First-principles data

HfZrGa2 in I-4m2, (100) surface, 9.6 Å film; HSE06; work function: 3.9 eV
Sr3YZn4 in P4/mmm, (110) surface, 13.2 Å film; vdW-DF-C09; work function: 1.7 eV